[DFT-HSE06] tetragonal STO, Cr(Ti) center, charge +1, spin 1/2, about C1 symmetry, nucleus: Sr with 12 O at 2.65 to 2.95 Å, 3.31 Å from the atom with the most spin (remark: some of the distortion may be the host's own; the isotropic part lacks core polarization): isotropic hyperfine interaction constant A_iso for ⁸⁷Sr = -0.32 MHz, dipolar hyperfine coupling constant T of ⁸⁷Sr (A∥ = a_iso + 2T) = -0.13 MHz
[DD-PBE0 on HSE06 geometries] ordered Hf0.5Zr0.5O2 (space group Pc, No. 7), (Sr(Hf)–C(O)) defect complex, polar orthorhombic phase, Hf and Zr in alternate (001) planes, charge +1, spin 1/2, on the O site with 2 Hf and 2 Zr at a mean 2.19 Å, about C1 symmetry, nucleus: Sr with 7 O at 2.26 to 3.08 Å, part of the defect, 3.13 Å from the atom with the most spin (remark: this charge is never the stable one; the isotropic part lacks core polarization): isotropic hyperfine interaction constant A_iso for ⁸⁷Sr = 0.54 MHz, dipolar hyperfine coupling constant T of ⁸⁷Sr (A∥ = a_iso + 2T) = -0.07 MHz
[DD-PBE0 on HSE06 geometries] monoclinic HfO2 (space group P21/c), S on O's site next to Sr on Hf's site, charge +1, spin 1/2, on the O site with 3 Hf at a mean 2.08 Å, about C1 symmetry, nucleus: Sr with 6 O at 2.25 to 2.51 Å and 1 S at 2.74 Å, part of the defect, 2.74 Å from the atom with the most spin (remark: this charge is never the stable one; the isotropic part lacks core polarization): isotropic hyperfine interaction constant A_iso for ⁸⁷Sr = -0.41 MHz, dipolar hyperfine coupling constant T of ⁸⁷Sr (A∥ = a_iso + 2T) = -2.15 MHz